DFT results

crystal, symmetry, case, method, remark, substitution energy [eV]
CoGe2Ni5, "Pbam, No. 55", "Zn incorporated on the Ge sublattice (Zn_Ge), 1 in 8", r²SCAN, doubtful, 0.49
CuPd2Sn, "P4/mmm, No. 123", "Pb incorporated on the Sn sublattice (Pb_Sn), 1 in 8", r²SCAN+SOC, doubtful: it includes the strain energy of another functional's geometry, 0.88
ordered Zr0.5Ti0.5Se2, "P2/m, No. 10", "Li incorporated on the Ti sublattice (Li_Ti), 1 in 4", rVV10, -, 2.64
Cr3Si-type PtTi3, -, "Mg incorporated on the Pt sublattice (Mg_Pt), 1 in 8", r²SCAN, -, 3.67
double perovskite strontium aluminum tantalate, -, "In incorporated on the Sr sublattice (In_Sr), 1 in 8", r²SCAN, -, 6.10
InPd2SbZr2, "I-42d, No. 122", "Ir incorporated on the Pd sublattice (Ir_Pd), 1 in 8", r²SCAN, -, -0.08
Ca3Zn2Ga9, C2/m, "Zr substituting for Ca (12-fold site), 1 in 6", r²SCAN+SOC, doubtful: it includes the strain energy of another functional's geometry, 0.69
Ba2FO3Y, "P4/nmm, No. 129", "Sr incorporated on the Ba sublattice (Sr_Ba) (5-fold site), 1 in 8", HSE06, doubtful: it includes the strain energy of another functional's geometry, 0.13
IrSn, "P-3m1, No. 164", "vanadium incorporated on the Sn sublattice, 1 in 18", r²SCAN, -, 0.58
Rh3Ti5, "P4/mmm, No. 123", "Ta incorporated on the Ti sublattice (Ta_Ti) (site 1 of 3), 1 in 20", r²SCAN, -, 1.11
GePd3, "I4/mcm, No. 140", "Li incorporated on the Pd sublattice (Li_Pd) (13-fold site), 1 in 24", PBEsol, -, -0.28
FePt3, "P4/mmm, No. 123", "Mn incorporated on the Fe sublattice (Mn_Fe), 1 in 8", HSE06, doubtful, -0.56
Ba2Cu2Rh, "R-3m, No. 166", "Fe incorporated on the Cu sublattice (Fe_Cu), 1 in 14", MACE-MPA-0 (machine-learned potential), -, 0.34
Ag2HgSe3SiTe, "Cm, No. 8", "S incorporated on the Se sublattice (S_Se) (site 2 of 2), 1 in 12", PBEsol, -, -0.20
Ge2NiSi2Ti3, "Pm, No. 6", "Mn incorporated on the Ni sublattice (Mn_Ni), 1 in 4", HSE06, -, 0.37
ordered Cd0.25Hg0.5Zn0.25S, "P3m1, No. 156", "Ga incorporated on the Cd sublattice (Ga_Cd), 1 in 4", PBEsol, -, 0.40
Mg9In2Al, P4/mmm, "Ga substituting for Mg (site 1 of 4), 1 in 36", SOGGA, -, -0.14
BaPdTe, "P6_3/mmc, No. 194", "Sr incorporated on the Ba sublattice (Sr_Ba), 1 in 8", PBEsol, -, 0.21
C49 titanium disilicide, "Cmcm, No. 63", "Cd incorporated on the Si sublattice (Cd_Si) (12-fold site), 1 in 20", SevenNet-l3i5 (machine-learned potential), -, 1.68
Hg2STe, P-4m2, "P substituting for Te, 1 in 8", PBEsol, -, 0.83
orthorhombic lanthanum tantalate, -, "Y incorporated on the Ta sublattice (Y_Ta), 1 in 4", MS2, doubtful: it includes the strain energy of another functional's geometry, 2.57
Co3Fe6Ni3Pt4, "Cmmm, No. 65", "Ir incorporated on the Co sublattice (Ir_Co) (next to 8 Fe and 4 Pt), 1 in 6", LDA, doubtful: it includes the strain energy of another functional's geometry, 0.06
Ba2LaPd4Sn3, C222, "Cs substituting for Ba, 1 in 6", r²SCAN, -, 1.89
Mo4S6Se4Ta, "Cm, No. 8", "I incorporated on the Se sublattice (I_Se) (site 2 of 4), 1 in 8", r²SCAN+D3(BJ), -, 0.65
niobium diarsenide, "C2/m, No. 12", "W incorporated on the Nb sublattice (W_Nb), 1 in 16", PET-OMat-S (machine-learned potential), -, 1.16
Hf2N4VZr, "R3m, No. 160", "Ti incorporated on the Hf sublattice (Ti_Hf) (site 2 of 2), 1 in 8", PET-OMat-S (machine-learned potential), "doubtful: the cells may differ in a second way, such as a distortion that only some of them made, so their differences needn't come from the stated change", 0.06
C2SnZr3, "P6_3/mmc, No. 194", "Hf incorporated on the Zr sublattice (Hf_Zr) (3-fold site), 1 in 18", MACE-MPA-0 (machine-learned potential), -, -0.02
LaRh3, "C2/m, No. 12", "Ir incorporated on the Rh sublattice (Ir_Rh) (site 3 of 3), 1 in 27", PET-MAD-S 1.6 (machine-learned potential), -, -0.06
AgCu2PS4, Pmn21, "Co substituting for Ag, 1 in 4", PBEsol, -, 0.62
δ-AuSn, P63/mmc, "Y substituting for Au, 1 in 16", optB88-vdW, doubtful: it includes the strain energy of another functional's geometry, -0.55
CMgSbSc2, "P2/m, No. 10", "B incorporated on the C sublattice (B_C), 1 in 6", PBEsol, -, 0.66
Cu2FeS4Si, "Pmn2_1, No. 31", "B incorporated on the Si sublattice (B_Si), 1 in 4", BEEF-vdW, doubtful: it includes the strain energy of another functional's geometry, 0.92